Computed values

When a complex of hydrogen in an interstitial position and a vacant gallium site in GaAs (charge -1, spin 1/2, about Cs symmetry, nucleus: As with 4 Ga at 2.45 to 2.47 Å, 4.15 Å from the atom with the most spin, mean of 2 alike) is calculated with DD-PBE0 on HSE06 geometries (remark: probably depends on the cell's size; rough, as it's sensitive to the k-mesh), the ⁷⁵As nuclear quadrupole coupling constant is 9.31 MHz.